Formula	Symmetry	System	Functional	Remark	Result
NiScLaP₂	P6₃mc	-	r2SCAN	-	shear modulus 70 GPa; Young's modulus 174 GPa
2H delafossite CuYO₂	-	(213̄0) slab	r²SCAN+U+rVV10	-	surface energy 1.21 J/m2
AlIr₂Y₂	Immm	(112) slab	LDA	-	work function 3.85 eV
Eu2Y	I4/mmm	-	r²SCAN+rVV10	-	density 5.79 g/cm³; energy above competing phases 53 meV/atom; cohesive energy 2.99 eV/atom; states at Fermi level 1.14 per eV per atom
SrNi5As3	Cmcm	(001) surface	RPA, on RPBE's structures	-	adsorption energy of CO in the RPA -1.41 eV
alpha-MnMoO4-type VCrO₄	C2/m	(100) slab, on: anion	r²SCAN+U	-	adsorption energy of H on an anion -0.31 eV
Co₁₆HgCa₃O₃₂	P1	-	r²SCAN+U	-	bulk modulus 104 GPa
SnZnLi₂Te₄	I4̄2m	-	the study of doping limits (r²SCAN, against HSE06's band edges)	-	n-type doping limit below the conduction-band bottom 0.24 eV; p-type doping limit above the valence-band top 0.56 eV
scheelite VSmO₄	-	-	HSE06	4f levels left out	calculated band gap 4.62 eV
IrRbAs	P4/nmm	(001) slab	optB86b-vdW	-	surface energy 0.18 J/m2
ZnCaSi₂As₄	I4̄	-	r2SCAN	-	electronic permittivity by r2SCAN 10.62
Mg₃BN₃	P4/mmm	carbon atom occupying a nitrogen lattice site	r²SCAN, against HSE06's band edges	-	defect's acceptor level, above the valence-band top 0.43 eV; defect's deepest level, from the nearer band edge 0.43 eV